DFT results

amorphous InGaZnO4 (cooled at 270 K/ps), O atom (of those within 4 Å) whose 1s level changes most at interstitial H (charge -1); HSE06 on r²SCAN geometries (remark: such values missed their lab check; a learned potential made the glass; some sites aren't minima in HSE06; some sites include a lasting rearrangement of the glass; most sites probably have a lower form); size of the quadrupole coupling C_Q of ¹⁷O (mean over 32 sites): 4.31 MHz; size of the quadrupole coupling C_Q of ¹⁷O (lowest of 32 sites): 1.72 MHz; size of the quadrupole coupling C_Q of ¹⁷O (highest of 32 sites): 6.60 MHz; scatter (1σ) of the size of the quadrupole coupling C_Q of ¹⁷O (over 32 sites): 1.60 MHz; size of the quadrupole coupling C_Q of ¹⁷O (mean over the 3 sites where it's bonded to 1 Ga and 3 Zn): 2.85 MHz; size of the quadrupole coupling C_Q of ¹⁷O (mean over the 6 sites where it's bonded to 2 In and 1 Ga): 5.37 MHz